First-principles data

Task: estimate the HSE06 on r2SCAN geometries result for an O atom (of a hydroxyl; neighbours Zn at 2.03 Å (which has 4 O), Zn at 2.11 Å (5 O), In at 2.18 Å (6 O); H at 0.983 Å; 0.98 Å from the defect) at interstitial H (charge +1; as a hydroxyl; nearest metals In at 2.5 Å, Zn at 2.5 Å, Zn at 2.5 Å, Ga at 2.9 Å and In at 3.2 Å) in amorphous InGaZnO_x (In/Ga/Zn molar ratio 1/1/2) (remark: such values missed their lab check; a learned potential made the glass).
Answer: ¹⁷O quadrupolar coupling constant C_Q -5.41 MHz and EFG asymmetry parameter η 0.38

Q: What does r2SCAN (VASP) give for As_Sb at the ISF on the (111) plane in cubic InSb (indium monoantimonide) (F-43m) (q = 0, with respect to the same defect in the bulk) (remark: not checked against measurements)?
A: The relative defect energy ΔE at a hexagonal (h) site 0.5 Å from the fault mid-plane towards the anion-polar face is 0.012 eV, the E_site at d = 3.3 Å from the fault center (cation-face side, hexagonal layer) is 0.010 eV, the relative energy of the site in a cubic-stacked layer 4.3 Å from the fault centre towards the anion-terminated face is 0.007 eV and the E_seg (cubic stacking, 7.1 Å from the fault midplane toward the cation face) is 0.005 eV.

Task: estimate the transition-state theory on rev-vdW-DF2//r2SCAN+rVV10 (no better than guessing on published processes) result for the initial uptake of bis(ethylcyclopentadienyl)ruthenium after the inhibitor 3-hexyne (100 Pa; a layer with a one-molecule gap in each cell wherever it stays) on adsorbate-free Ru(0001) against non-crystalline Si3N4 with 4.3 NH2 and 4.3 NH per square nanometre (10 Pa precursor partial pressure) (remark: this method missed its lab check on sticking probabilities; first steps on ideal surfaces, not a film's selectivity; one patch of a glass that a learned potential made; the slab has a lower form; this approach missed its lab check on selectivity; uptake on Ru(0001) is rough; uptake on Si3N4 is rough).
Answer: orders of magnitude by which uptake on Ru(0001) is faster than on Si3N4 at 150 °C 17.1, orders of magnitude by which uptake on Ru(0001) is faster than on Si3N4 at 250 °C 13.8 and orders of magnitude by which uptake on Ru(0001) is faster than on Si3N4 at 350 °C 11.6

Task: estimate the HSE06 hybrid DFT result for an O vacancy near the interface of amorphous Al2O3 on amorphous InGaZn4O7 (0.2 Å into the amorphous InGaZn4O7 from interface 2, at a site bonded to 1 Al + 1 In + 1 Zn, Fermi level at the VBM of amorphous InGaZn4O7, against O2 molecules) (remark: one site in one model; not checked against measurements).
Answer: defect formation energy in charge state +1 1.68 eV and defect formation energy in charge state 0 3.77 eV

Q: What does RPBE//rev-vdW-DF2 give for RuO3 on Al-terminated RuAl(100) (remark: the same calculation in rev-vdW-DF2 missed its lab check)?
A: The binding energy to the surface (negative if bound) is -5.32 eV and the formation energy referenced to solid Ru and gas-phase H2O and H2 is 0.20 eV.

Task: estimate the RPA+rSE@PBEsol//r2SCAN+rVV10 result for CH4 adsorbed on hydroxylated anatase TiO2(001), with 4.7 terminal OH per nm² (coverage 0.78 per nm², intact) (remark: not checked against measurements; the real surface's reconstruction is left out).
Answer: ΔE_ads (negative means binding) -0.19 eV

Task: estimate the r2SCAN molecular dynamics result for one impact of a neutral 15 eV Ar atom on pristine Si(100) in the p(2×2) asymmetric-dimer structure (incident along the normal, aimed at a point 0.1 Å from the middle of the widest gap between the top atoms, on a line that passes 2.00 Å from Si 1.4 Å below the top and 0.10 Å from Si 2.7 Å below the top, slab at 0 K) (remark: one trajectory, not a mean).
Answer: kinetic energy of the atoms remaining in or on the target in the last MD frame (702 fs) 4.15 eV, potential energy change at the end of the simulation (702 fs) 4.55 eV and heat carried away to the surrounding material via damping during the entire 702 fs simulation 6.04 eV

Task: estimate the r2SCAN+rVV10 result for a free-standing (101) film of 8 cation layers cut from polar orthorhombic (Pca21) ZrO2 (polar axis c, at -1.5% biaxial strain, with 1 × (OH⁻ added on the positive face and H⁺ added on the negative face) per 36 Å² cell) (remark: not checked against measurements; sensitive to the arrangement of H; the k-mesh can miss a band edge).
Answer: electron affinity from the bulk CBM at the positive polar surface 1.87 eV and EA (bulk band edge, negative polar face) 1.91 eV

Task: estimate the ωB97M-V//ωB97X-D3(BJ) result for the gas-phase dissociative ionization e⁻ + Zr(OMe)4(OH2) → Zr(OMe)3(OH2) + OCH3⁺ (rearranged) + 2 e⁻ (remark: not checked against measurements).
Answer: minimum energy thermochemically required for the reaction at 0 K 12.00 eV

Task: estimate the HSE06 hybrid DFT result for fluorine substituting for oxygen in amorphous InGaZnO4 with a low density of 5.24 g/cm³ (O site originally coordinated by two Ga (1.86, 1.90 Å) and two Zn (2.03, 2.27 Å), Fermi level at the CBM, relative to ½F2 and ½O2) (remark: a learned potential made the glass; not checked against measurements; one site in one model).
Answer: formation energy in charge state +1 -0.13 eV

Task: estimate the r2SCAN+rVV10 result for antipolar orthorhombic (Pbca) ZrO2 with Ga on 6.25% of the cation sites and Nb on 6.25% of the cation sites (stress-free, one quasi-random Zr28Ga2Nb2O64 cell).
Answer: ECN of O 3.4 and mean O bond length 2.130 Å

Q: What does LAK on r2SCAN geometries give for an O atom (bonded to 4 In; to 4 In and 1 Ga without the defect; 2.98 Å from the defect) at interstitial H (charge -1; as a hydroxyl; nearest metals Zn at 2.6 Å, In at 2.7 Å, In at 2.8 Å, In at 3.0 Å and Ga at 3.2 Å) in amorphous InGaZnO_x (In/Ga/Zn molar ratio 2/2/1) (remark: such values missed their lab check; a learned potential made the glass; metals trap two of the electrons, and in HSE06 such forms are almost never as stable as charge +1; includes a lasting rearrangement of the glass)?
A: The ¹⁷O quadrupolar coupling constant C_Q is 4.64 MHz.

Q: What does r2SCAN + a Boltzmann size-effect model give for Ni3Sn (Pmmn) ((011) top surface, current in that plane and perpendicular to [100], single crystal with fully diffuse surfaces, with the a axis shorter than b) (remark: not checked against measurements; its bulk resistivity comes from a calculation that missed its lab check)?
A: The resistivity of a 5 nm wide square wire at 295 K is 26.5 μΩ cm, the resistivity of a 10 nm wide square wire at 295 K is 17.7 μΩ cm and the resistivity of a 20 nm wide square wire at 295 K is 13.1 μΩ cm.

Q: What does ωB97M-V//ωB97X-D3(BJ) give for gaseous MoH2Cl⁺ (rearranged, cation of: chlorodihydridomolybdenum)?
A: The ground-state spin multiplicity (2S + 1) is 5.

Q: What does harmonic transition-state theory on optB88-vdW//rev-vdW-DF2 give for the reaction AlH(CH3)2Cl* + TiCl3* → Al(CH3)2Cl* + TiHCl3* on Al-terminated γ-TiAl(110) (remark: the same calculation in rev-vdW-DF2 missed its lab check on barriers; a bond is so stretched that an adsorbate may be little more than its pieces; the barrier may be far too high, as the path may not begin at the reactant's lowest pose; the path may not begin at the reactant's pose; no saddle, as the path falls straight to the products)?
A: The lg(kf/s⁻¹) at 200 °C, site-normalised, unit coverages is 7.8, the lg(kf/s⁻¹) at 300 °C, site-normalised, unit coverages is 8.7 and the lg(kf/s⁻¹) at 400 °C, site-normalised, unit coverages is 9.3.

Task: estimate the a collision-limit estimate on CCSD(T)//PBE0-D3(BJ) with Lindemann falloff result for the gas-phase reaction CH2C(NH2)NH2 → CH2C(NH)NH2 + H (remark: not checked against measurements).
Answer: common logarithm of an upper bound to k in s⁻¹ at 300 °C, N2 bath gas at 100 Pa -15.5

Q: What does PBEsol ΔSCF on r2SCAN+rVV10 geometries give for a surface O atom (bonded to 2 Hf, and to Ga of the adsorbate; level with the adsorbate-free surface's top heavy atom) beside intact adsorbed GaMe3 on clean monoclinic HfO2(-111) slab (coverage 0.76 × 10¹⁴ cm⁻²) (remark: its lab check passed, but had no case like this)?
A: The O 1s binding energy (referenced to the vacuum level of the adsorbate-free surface, calibrated to one measured line) is 535.08 eV and the ΔEB(O 1s) relative to the substrate line is -0.57 eV.

Q: What does binary-encounter-Bethe (BEB) theory on Hartree-Fock orbitals with an ωB97M-V threshold give for gaseous AlCl2(PH3) (name: dichloro(phosphine)aluminium) (remark: not checked against measurements)?
A: The ionization rate constant Kiz for Maxwellian electrons at Te = 2 eV is 7.8e-16 m³/s, the ionization rate constant Kiz for Maxwellian electrons at Te = 3 eV is 4.6e-15 m³/s, the ionization rate constant Kiz for Maxwellian electrons at Te = 5 eV is 2.4e-14 m³/s and the ionization rate constant Kiz for Maxwellian electrons at Te = 10 eV is 1.1e-13 m³/s.

Task: estimate the ωB97M-V/SMD//B3LYP-D4 result for the Si-N cleavage reaction in silicon nitride wet etching by aqueous H2PO4⁻ (model cluster Si(NH2)2(OH)-NHSiH3) (associative pathway, 3 additional explicit waters, etchant concentration 1 mol/L) (remark: this method missed its lab check; ωB97M-V's Si-N barriers are far below those from measured etch rates).
Answer: Δ‡G at 25 °C (greatest increase from the reactants or any preceding local minimum) 40.2 kJ/mol, log10 of the reaction rate per bond in 1/s from the Eyring equation at 25 °C with 1 M etchant 5.8 and log k2 (Eyring, per bond, k2 in M⁻¹ s⁻¹, 25 °C, infinite dilution) 5.8

Q: What does r2SCAN meta-GGA give for an O atom (bonded to 4 Zn; 3.35 Å from the defect) at an O vacancy (charge 0; the missing O was bonded to 1 Ga and 2 Zn; nearest metals Ga at 1.5 Å, Zn at 1.6 Å, Zn at 2.6 Å, Ga at 2.9 Å and Zn at 3.7 Å) in amorphous InGaZnO_x (In/Ga/Zn molar ratio 1/3/6) (remark: such values missed their lab check; a learned potential made the glass; includes a lasting rearrangement of the glass)?
A: The ¹⁷O quadrupolar coupling constant C_Q is -2.86 MHz and the EFG asymmetry parameter η is 0.41.

Q: What does HISS give for interstitial O near the a-HfO2/a-InGaZnO4 interface (0.5 Å into the amorphous HfO2 from interface 1, bonded to 1 Hf + 1 O + 1 Zn at charge 0, bonded to 1 Hf + 1 In + 1 Zn at charge -2, Fermi level at the VBM of amorphous InGaZnO4, against O2 molecules) (remark: one site in one model; not checked against measurements)?
A: The defect formation energy in charge state 0 is 0.37 eV.

Task: estimate the RPBE//rev-vdW-DF2 result for the surface dissociation step CH3CH2CH2C* + * → CH3CH2CHC* + H* on Al/Rh-terminated RhAl(110) (remark: not checked against measurements).
Answer: reaction energy E_rxn, non-interacting separate adsorbates 0.00 eV

Q: What does a collision-limit estimate on CCSD(T)//PBE0-D3(BJ) give for the gas-phase reaction ZrI2 → ZrI + I (remark: not checked against measurements; a ground state's spin is unsure; spin-orbit coupling is treated only roughly)?
A: The maximum possible log10 k∞ at 200 °C, k∞ in s⁻¹ is -27.5, the maximum possible log10 k∞ at 300 °C, k∞ in s⁻¹ is -19.9 and the maximum possible log10 k∞ at 400 °C, k∞ in s⁻¹ is -14.7.

Q: What does CCSD(T)//ωB97X-D3(BJ) give for bond scission in a free SnF(OH) molecule to form SnF and OH (remark: not checked against measurements)?
A: The BDE at 0 K is 4.17 eV.

Q: What does r2SCAN+rVV10 give for the reaction AlH2* + F* + H2(g) → AlH3* + HF(g) at a top Al atom (originally bonded to 2 O and 2 F) on amorphous Al2O3 (7.2 F nm⁻²) (cell area 1.11 nm²) (remark: not checked against measurements; a state may be metastable; one patch of a glass that a learned potential made; the surface is metastable, as it has a lower form)?
A: The reaction energy of the ligand's uptake is 2.60 eV.

Q: What does r2SCAN meta-GGA give for regular network O atom close to the interface of amorphous HfO2 on amorphous InGaZn4O7 (1.8 Å into the amorphous InGaZn4O7 from interface 1, total charge +1, reaction: O-H → H on another O, sought towards the channel's middle) (remark: one path at one site in one model; not checked against measurements)?
A: The Ea,fwd is 0.31 eV, the reverse activation energy is 0.09 eV and the reaction energy ΔEr (EFS − EIS) is 0.23 eV.

Q: What does HSE06 on r2SCAN geometries give for a Zn atom (bonded to 4 O; 3.87 Å from the defect) at interstitial H (charge -1; as a hydroxyl; nearest metals Zn at 2.4 Å, In at 2.4 Å, In at 2.8 Å, Zn at 3.0 Å and In at 3.0 Å) in amorphous In-Zn-O with In:Zn = 1:2 (remark: such values missed their lab check; a learned potential made the glass; it may ionize in a larger cell; metals trap two of the electrons, and in HSE06 such forms are almost never as stable as charge +1)?
A: The zinc-67 quadrupolar coupling C_Q is 14.3 MHz.

Q: What does r2SCAN-D4//ωB97X-D3(BJ) give for the reaction HfFCl2(g) + e⁻ → HfCl2⁻(g) + F(g) (remark: not checked against measurements)?
A: The minimum energy thermochemically required for the reaction at 0 K is 5.78 eV.

Task: estimate the HSE06+rVV10 on r2SCAN+rVV10 geometries result for one Li atom on a free-standing 1H-WS2 sheet with an isolated W vacancy (landing site, 80 atoms in the sheet supercell).
Answer: top filled electronic level, measured from the vacuum level on the side where the atom sits -5.48 eV and LUMO energy referenced to vacuum at the atom-bearing face -4.80 eV

Task: estimate the HISS + transition-state theory with a kT/h prefactor result for a near-interface Si dangling bond with two Si and one O back-bonds at SiO2 on Si-strained Si0.75Ge0.25(001) (0.7 Å into the Si0.75Ge0.25 from interface 2, total charge 0, reaction: Si-H → H in one of that atom's back bonds) (remark: one path at one site in one model; the same calculation in HSE06 missed its lab check).
Answer: log10 of the zero-point-energy-corrected forward reaction frequency in Hz (s⁻¹) at 125 °C -14.0 and log10 of the zero-point-energy-corrected forward reaction frequency in Hz (s⁻¹) at 400 °C -2.8

Q: What does PBE0-D3(BJ)/SMD//B3LYP-D4 give for the aqueous cleavage of the Ge-O bond of Ge(OH)3-OSiH3 (a cluster model of SiGe's oxide) by two HF (3 further explicit waters, etchant at 1 mol/L, its parts already together, associative path) (remark: this method missed its lab check)?
A: The Gibbs energy change ΔG for forming the prereaction complex from the separated reactants at 25 °C is 24.8 kJ/mol, the G_rel of the Ge–F bond-forming, H-transfer transition state TS1 (25 °C, zero at separated reactants) is 40.6 kJ/mol, the G(first intermediate, adduct) − G(separated reactants) at 25 °C is 21.8 kJ/mol, the G(TS2, 2 H transfers) − G(separated reactants) at 25 °C is 25.4 kJ/mol, the Gibbs free energy of the second intermediate (adduct) relative to the separated reactants at 25 °C is 9.2 kJ/mol and the G(TS3) − ΣG(isolated reactants) for Ge–F bond making with H transfer at 25 °C is 54.5 kJ/mol.

Q: What does DFT-LDA give for perovskite-type SrZrO3 ((110)-oriented film under -2% biaxial strain, Pnma phase, pseudocubic axes with a ≤ b, single domain, constant strain, T = 0 K) (remark: not checked against measurements)?
A: The smallest principal static dielectric constant εs,min is 26.1, the intermediate principal static dielectric constant is 28.1 and the max. principal static k-value is 31.9.